Benchmark for HfVSi (P4/nmm)

Lattice constant c. Calculations give 7.144 Å with r2SCAN meta-GGA. Experiment gives 7.135 Å (PbFCl type).

Lattice constant a. Calculations give 3.645 Å with r2SCAN meta-GGA. In the lab it is 3.662 Å (PbFCl type).